DFT results

## bare amorphous HfO2, C atom (in C5H7O2; bonded to H and 2 C) of reacted acetylacetone (enol) (split into C5H7O2 (on Hf) and H (on O)), coverage 0.84 per nm²
PBEsol ΔSCF on r²SCAN+rVV10 geometries results
remark: not checked against measurements; one small patch, and a learned potential made the glass; other products may be lower
C 1s core-electron binding energy shift (ΔCEBE) from the C whose bonded neighbours are H and 2 C in gas-phase H(acac): 0.13 eV

## α-cristobalite SiO2(101) with 4.9 single silanols per nm², C atom (in a molecule with no bond to the surface; bonded to 3 H and C; one of 2 alike) of intact adsorbed Hf(MeCp)2Me(OMe), coverage 0.61 per nm²
r²SCAN ΔSCF on r²SCAN+rVV10 geometries results
remark: not checked against measurements
core-level C 1s binding-energy shift (relative to C bonded to 3 H and C in gaseous Hf(MeCp)2Me(OMe)): -0.28 eV